Simulation summary

adsorbed SiH₃Cl on the Si-terminated CoSi₂(111) slab with a preadsorbed acac coverage of 3.4 nm⁻², 1.49 nm² cell, acac: acetylacetonate
functional: RPBE//rev-vdW-DF2
remark: the same calculation in rev-vdW-DF2 missed its lab check on clean surfaces; the layer has a lower arrangement that the search missed; the clean surface's cell may differ in width
change in adsorption energy from the clean surface (positive if weaker): -0.02 eV

SiH3N(CH3)2 adsorbed on Si-terminated NbSi2(10-12) precovered with 16.3 F per nm², 1.53 nm² cell
functional: rev-vdW-DF2
remark: this method missed its lab check on clean surfaces; the surface itself rearranges; it may split as it lands; an adsorbed state may be short-lived; the layer has a lower arrangement that the search missed; may include a further rebuilding of the surface; it binds differently on the clean surface
change in adsorption energy from the clean surface (positive if weaker): 1.18 eV